An O atom (bonded to 2 In and 1 Zn; 2.88 Å from the defect) at interstitial H (charge +1; as a hydroxyl; nearest metals Zn at 2.5 Å, Zn at 2.5 Å, In at 2.8 Å, Zn at 3.4 Å and In at 3.5 Å) in reduced-density amorphous InGaZnO<sub>4</sub> (ρ = 5.53 g cm⁻³) was studied in HSE06 on r2SCAN geometries (remark: such values missed their lab check; a learned potential made the glass), where its electric quadrupole coupling constant C_Q of the O-17 nucleus equals 5.26 MHz.